TaInSeS [Pmm2], 3 + 3 superlattice / DFT (PBEsol) / formation energy -0.79 eV per atom
GaIn₃TeSeS₂ [P3m1], 3 + 3 superlattice / DFT-LDA (remark: doubtful: it includes the strain energy of another functional's geometry) / formation energy -0.50 eV per atom
TaAgS2 [P63mc] / MACE-MPA-0 (machine-learned potential) / formation energy -0.73 eV per atom
MoTiSe₄ [P6̄m2] / optB88-vdW (remark: doubtful: it includes the strain energy of another functional's geometry) / formation energy -0.85 eV per atom
SnZnSe2, sheet / DFT-LDA / formation energy -0.27 eV per atom
InBiSeTe₂, 2D sheet / PBEsol+D3 (remark: doubtful: it includes the strain energy of another functional's geometry) / formation energy -0.21 eV per atom
CuPt-ordered Ga2PAs [R3m] / DFT (PBEsol) / formation energy -0.35 eV per atom
ScTaAlAs [Pm] / SCAN (remark: doubtful: it includes the strain energy of another functional's geometry) / formation energy -0.48 eV per atom
Mg₃SbAs [P2/m], 1 + 1 superlattice / DFT (PBEsol) / formation energy -0.47 eV per atom
cubic Laves phase Zn₂Hf / DFT (PBEsol) / formation energy -0.23 eV per atom
WGeSi [I4mm] / TPSS (remark: doubtful: it includes the strain energy of another functional's geometry) / formation energy -0.18 eV per atom
PtPdSr [P4̄m2], 2 + 2 superlattice / PET-OMat-S (machine-learned potential) / formation energy -0.75 eV per atom
rhodochrosite (manganese carbonate) / DFT (PBEsol) (remark: not the ground state) / formation energy -1.44 eV per atom; vs experiment: formation enthalpy -211 kcal/mol (298 K, precipitated)
FeCo₂CSn [P4/mmm] / PET-OMat-S (machine-learned potential) / formation energy -0.01 eV per atom
NiPdSeTe [P3m1] / DFT (PBE) / formation energy -0.24 eV per atom
PtKCsC₂ [P2/c], 2 + 2 superlattice / DFT (PBE) (remark: doubtful: it includes the strain energy of another functional's geometry) / formation energy -0.15 eV per atom
Al₂Ni₂RuCuTi₂ [P4mm], 1 + 1 superlattice / DFT-LDA (remark: doubtful: it includes the strain energy of another functional's geometry) / formation energy -0.49 eV per atom
vanadium ditelluride (VTe₂), 2D sheet / MACE-MPA-0 (machine-learned potential) (remark: doubtful: it includes the strain energy of another functional's geometry) / formation energy -0.31 eV per atom
CdMnS2 [P3m1] / DFT-LDA / formation energy -0.49 eV per atom
SnZrHf₂H₈ [R3̄m], 1 + 1 superlattice / PET-MAD-S 1.6 (machine-learned potential) / formation energy -0.25 eV per atom
molybdenum trioxide (MoO₃) [P4/nmm] / DFT (PBE) / formation energy -1.93 eV per atom; vs experiment: MoO3 (orthorhombic MoO3 type, Pnma): formation enthalpy -1.955 eV/atom (298 K)
AlGaInAs₃ [Pm], 1 + 1 superlattice / LAK (remark: doubtful: it includes the strain energy of another functional's geometry) / formation energy -0.47 eV per atom
SnGeSeTe [Pm] / rVV10 / formation energy -0.25 eV per atom
NiB [Cmcm] / DFT (PBEsol) / formation energy -0.30 eV per atom; vs experiment: formation enthalpy -46.4 kJ/mol (orthorhombic, 298 K)
CrTaP₂ [Imm2] / DFT (PBEsol) (remark: doubtful: it includes the strain energy of another functional's geometry) / formation energy -0.67 eV per atom
ZrSeTe, sheet / r2SCAN meta-GGA (remark: doubtful: it includes the strain energy of another functional's geometry) / formation energy -1.17 eV per atom
TlYAuAgO₄ [P3m1], 1 + 1 superlattice / SevenNet-0 (machine-learned potential) / formation energy -1.39 eV per atom
ZnHgSSe [R3m] / DFT (PBEsol) / formation energy -0.43 eV per atom
BaTaO3 [Pm-3m] / DFT (PBEsol) / formation energy -2.99 eV per atom
AlVScAs [Pm] / DFT (PBEsol) / formation energy -0.42 eV per atom
CuSrBaO₂Te [P4/mmm], 2 + 2 superlattice / DFT (PBE) / formation energy -1.71 eV per atom
AgLiF₂ [P6₃/mmc] / r2SCAN meta-GGA (remark: doubtful: it includes the strain energy of another functional's geometry) / formation energy -2.12 eV per atom